crystal & space group & theory & result \\
\hline
AlTe$_2$Ti$_5$ & #140 & r2SCAN & bulk modulus 123 GPa \\
Ni$_3$Pt & #194 & r2SCAN & bulk modulus 206 GPa \\
Cl$_{10}$NRb$_3$Re$_2$ & #139 & r2SCAN+rVV10 shifted to the HSE06 gap & refractive index at 589 nm (across c) 2.00; refractive index at 589 nm (along c) 2.27 \\
AlB$_6$Cr$_4$ MAB phase & - & r2SCAN & elastic constant (C11) 561 GPa; elastic constant (C12) 105 GPa; elastic constant (C13) 85.8 GPa; elastic constant (C22) 523 GPa; elastic constant (C23) 93.7 GPa; elastic constant (C33) 433 GPa \\
Mo$_2$Si$_6$V & #21 & r2SCAN & nearest neighbours (Si–Si) 2.49 Å; nearest neighbours (V–Si) 2.50 Å; nearest neighbours (Mo–Si) 2.54 Å \\
Al$_2$CrFe$_2$Mn$_2$W & #115 & r2SCAN & field gradient Vzz (W) -0.31 ×10²¹ V/m²; field gradient's asymmetry (W) 0.00; field gradient Vzz (Cr) 2.03 ×10²¹ V/m²; field gradient's asymmetry (Cr) 0.00; quadrupole coupling size (Cr) 7.37 MHz; highest NQR line (Cr) 3.68 MHz \\
GeInIr & #62 & r2SCAN & mean Bader basin volume (Ir) 21.3 Å³; mean Bader basin volume (In) 16.5 Å³; mean Bader basin volume (Ge) 14.5 Å³ \\
CoLiN$_2$Sr$_2$ & #136 & GW (G0W0 from r2SCAN) & calculated band gap 0.61 eV \\
Au$_8$Ga$_2$Y & #12 & r2SCAN & electrons per atom (filled shells, Ga 4p) 2.5; band centre from the Fermi level (filled shells, Ga 4p) -4.20 eV \\
Cs2RbCr2Cl7 & I4/mmm & r2SCAN+U+rVV10 & spin polarisation of current 100 % \\
BiInSe$_3$ & #160 & r2SCAN shifted to the HSE06 gap+SOC & refractive index at long wavelengths 3.81; electronic permittivity 14.5; refractive index at 589 nm 5.20; birefringence at long wavelengths 0.090; birefringence at 589 nm 0.101; onset of direct absorption at 1 per μm 0.77 eV \\
Ge$_4$Pd$_3$PtSr$_2$ & #115 & r2SCAN & field gradient Vzz (Sr) 0.75 ×10²¹ V/m²; field gradient's asymmetry (Sr) 0.92; quadrupole coupling size (Sr) 5.56 MHz; highest NQR line (Sr) 0.861 MHz \\
Cl$_{12}$Mg$_3$Rb$_4$Sn & #229 & r2SCAN+rVV10 & mean Bader charge (Rb) 0.89 e; mean Bader charge (Mg) 1.74 e; mean Bader charge (Sn) 1.39 e; mean Bader charge (Cl) -0.85 e \\
Zr6TiAs2 & P-62m & r2SCAN & interband ε2 (3 eV) 13; interband ε2 (5 eV) 12 \\
CaEu2Cu2O6 & C2/c & r2SCAN & bulk over shear modulus 2.18; longitudinal sound speed 5.26 km/s; transverse sound speed 2.81 km/s; mean sound speed 3.14 km/s; Debye temperature 402 K; minimum lattice thermal conductivity 1.1 W/(m K) \\
La4IrGe & P21/m & r2SCAN & mean Bader basin volume (La) 28.1 Å³; mean Bader basin volume (Ir) 35.6 Å³; mean Bader basin volume (Ge) 37.0 Å³ \\
Hf2AsSe6 & C2/m & r2SCAN+rVV10 & calculated band gap with spin-orbit coupling 0.00 eV \\
C$_6$H$_4$Cl$_3$N & #4 & r2SCAN+rVV10 & distance to the next valence band 0.01 eV \\
Cl$_6$Li$_2$MnSr & #146 & r2SCAN+U & mean Bader charge (Li) 0.92 e; mean Bader charge (Sr) 1.64 e; mean Bader charge (Mn) 1.48 e; mean Bader charge (Cl) -0.82 e \\
CuF$_6$Li$_2$Pd & #1 & r2SCAN shifted to the HSE06 gap & refractive index at long wavelengths 1.62; electronic permittivity 2.61; refractive index at 589 nm 1.65; birefringence at long wavelengths 0.050; birefringence at 589 nm 0.058; Abbe number 24 \\
C$_3$Ga$_3$Nb$_4$W$_2$ & #15 & r2SCAN & mean Bader charge (Nb) 1.31 e; mean Bader charge (W) 0.84 e; mean Bader charge (Ga) -0.52 e; mean Bader charge (C) -1.78 e \\
Ca$_2$Ga$_7$Rh & #115 & r2SCAN & interband ε2 (3 eV) 14; interband ε2 (5 eV) 6.9 \\
IrLa$_2$Si & #38 & r2SCAN & states at Fermi level with spin-orbit coupling 0.87 per eV per atom; cohesive energy with spin-orbit coupling 5.51 eV/atom \\
Al$_3$Ca$_2$Cr & #194 & r2SCAN & mean Bader charge (Ca) 1.29 e; mean Bader charge (Cr) -0.37 e; mean Bader charge (Al) -0.73 e \\